DFT results

CaMoO4(110) surface (I41/amd), top layer 2 O, then CaMo, from the bulk band edges | HSE | electron affinity χ: 3.72 eV
FeSi-type RuSi (P213), Al on Si's site | r²SCAN with HSE06 band edges | acceptor ionization energy (-1/0): 0.01 eV | (-1/0) CTL below the CBM: 0.73 eV
Ti3VN4 (Pm-3m), (210) surface, ending in VN (out of TiVN2) over Ti2N2 | r²SCAN | workfunction: 3.26 eV
MgSe0.111Te0.889 (F-43m), chemically disordered alloy | r²SCAN+rVV10 | volume per atom: 32.5 A^3/atom